## amorphous SiO2 with 4.1 OH per nm², surface O atom (bonded to Si, and to Si of the adsorbate; 0.5 Å below the adsorbate-free surface's top heavy atom) beside reacted SiH3(NiPr2) (split into C6H16NSi (on O) and H (on Si)), coverage 0.69 per nm²
r2SCAN ΔSCF on r2SCAN+rVV10 geometries results
remark: its lab check passed, but had no case like this; one small patch, and a learned potential made the glass; the surface is metastable, as it has a lower form; other products may be lower
O 1s binding energy (referenced to the vacuum level of the adsorbate-free surface, calibrated to one measured line): 538.14 eV
O 1s relative binding energy (substrate line set to zero): -0.07 eV
initial-state contribution to the O 1s core-level shift relative to the substrate peak: 0.05 eV
final-state (screening) contribution to the O 1s binding energy shift from the substrate line: -0.12 eV

## amorphous Al2O3 bearing 7.2 OH groups per square nanometer, surface O atom (bonded to H and Al, and to Ti of the adsorbate; 0.3 Å below the adsorbate-free surface's top heavy atom) beside intact adsorbed TiCl4, adsorption density 0.90 nm⁻²
HSE06 ΔSCF on r2SCAN+rVV10 geometries results
remark: its lab check passed, but had no case like this; one small patch, and a learned potential made the glass; the surface is metastable, as it has a lower form
O 1s binding energy (referenced to the vacuum level of the adsorbate-free surface, calibrated to one measured line): 537.34 eV
O 1s relative binding energy (substrate line set to zero): 1.35 eV